First-principles data

Q: What does r2SCAN give for hexagonal gallium nitride in P63mc (wurtzite, uniaxial tension along [2-1-10], all other stress components relaxed)?
A: The Ga-N bond length (most elongated bond of this type) under a tensile strain of 12.5% is 2.040 Å, the Ga-N bond length (most elongated bond of this type) under a tensile strain of 15% is 2.063 Å, the Ga-N bond length (most elongated bond of this type) under a tensile strain of 17.5% is 2.087 Å, the Ga-N bond length (most elongated bond of this type) under a tensile strain of 20% is 2.111 Å, the Ga-N bond length (most elongated bond of this type) under a tensile strain of 22.5% is 2.136 Å and the Ga-N bond length (most elongated bond of this type) under a tensile strain of 25% is 2.158 Å.